{"formula": "Cr impurity at the Σ5 (210)[001] symmetric tilt grain boundary in face-centered cubic Cu", "case": "solute swapped for a Cu atom 2.6 Å from the plane of the boundary, one per 0.86 nm² of boundary area", "xc": "r²SCAN", "remark": "this method missed its lab check", "impurity segregation energy with respect to the substitutional position in bulk Cu (negative = attractive) [eV]": -0.01}
{"formula": "P at the coincidence interface of Cu(001) with TiN(001)", "case": "most stable interstitial site, one solute atom per 0.83 nm², matched at 13:9 surface cells, rotated by 33.7°, TiN strained by 1.5% and 1.5%", "xc": "r²SCAN", "remark": "not checked against measurements; an idealized interface, with no sites tried inside the TiN", "impurity segregation energy with respect to the substitutional position in bulk Cu (negative = attractive) [eV]": -0.85}